{"compound": "RbZn2AlS4", "space_group": "I-42m", "method": "TM", "remark": "doubtful: it includes the strain energy of another functional's geometry", "ΔH_f [eV per atom]": -0.88}
{"compound": "TaSi3Ge4", "space_group": "Pm", "method": "LDA", "remark": "doubtful: it includes the strain energy of another functional's geometry", "ΔH_f [eV per atom]": 0.40}